PET-OMat-S (machine-learned potential) run on cadmium lead bismuth antimonide CdPbBiSb (space group I2_12_12_1, No. 24) finished: frequency of the lowest Γ-point optical mode (negative values denote imaginary frequencies) = 21.39 cm^-1
rVV10 run on C17H13F3O5S (space group P-1, No. 2) finished: frequency of the lowest Γ-point optical mode (negative values denote imaginary frequencies) = 30.29 cm^-1
PET-OMat-S (machine-learned potential) run on CoRhAl intermetallic (space group P3m1, No. 156) finished: frequency of the lowest Γ-point optical mode (negative values denote imaginary frequencies) = 74.64 cm^-1
SG4 run on silver bismuth selenide Ag3BiSe4 (space group P-43m, No. 215) finished: frequency of the lowest Γ-point optical mode (negative values denote imaginary frequencies) = 19.29 cm^-1